DFT results

inverse perovskite Ba3PbO; PBEsol (remark: doubtful); longitudinal sound velocity vl (polycrystalline): 3.338 km s⁻¹; transverse sound velocity vt of the polycrystalline aggregate: 1.960 km s⁻¹; Debye temperature (elastic): 204.5 K
PdNiGe2 (P2_1/m), -2.25% uniaxial strain along [010], other dimensions held; LDA; mean density of states in a window of roughly ±0.2 eV centred on EF: 0.347 states/eV per atom
SnSi5Ge6 (Cm); PBEsol; a: 13.23 Å; b-axis length: 3.990 Å; lattice constant c: 11.30 Å; crystallographic density Dx: 4.279 g cm⁻³; average distance from each atom to its closest neighbor: 2.415 Å; angle between the a and c axes of the conventional cell: 115.2 °
ZnSiN2 (R3m); rVV10; calculated bandgap: 0.8 eV
AlSb, +1% uniaxial strain along [111], other dimensions held; PBEsol; average distance from each atom to its closest neighbor: 2.678 Å; min. Sb–1NN distance: 2.678 Å; maximum distance from Sb to its first-shell neighbors: 2.687 Å
Ti3Pd3GeSi2 (P-62m); PET-OMat-S (machine-learned potential); wavenumber of the lowest-lying optical phonon at the Brillouin zone centre (negative if imaginary): 90.24 1/cm
PbSi4CGe4 (Imm2), +3% biaxial strain in the (001) plane; PET-MAD-S 1.6 (machine-learned potential); volume per atom: 21 Å^3/atom
CrNbO4 (Cmmm), +1.5% uniaxial strain along [010]; HSE06; net magnetic moment μ: 0.5 Bohr magnetons per atom
CSiO4 (F-43m); rSCAN (remark: doubtful); hole conductivity effective mass (directional harmonic mean): 1.443 m_0
HfVO4 (I41md); PBE; wavenumber of the lowest-lying optical phonon at the Brillouin zone centre (negative if imaginary): 89.48 1/cm
WTe2, atomically thin sheet, +2% biaxial strain in its plane; WC; EA: 3.8 eV
PNbS4 (I-4), -1% biaxial strain in the (001) plane; PBEsol; out-of-plane strain ε⊥ for the (001) orientation: 1.029 %
AgHgO (P4/mmm), at 2.5 GPa; PBE+D3(BJ); mean density of states in a window of roughly ±0.2 eV centred on EF: 0.397 states/eV per atom; mean Fermi speed: 5.601 10⁵ m/s
CaLu2CrO6 (R-3); LAK; max. atomic spin moment ms: 2.061 Bohr magnetons
Pb6PAs3 (R-3m); PBE; volume per atom: 34 Å^3/atom
BaCaTi2O6 (P4mm), +1.5% biaxial strain in the (001) plane; PBE; strain energy: 2.033 meV per atom; direction-averaged in-plane stress σip (positive for tension): 1.751 GPa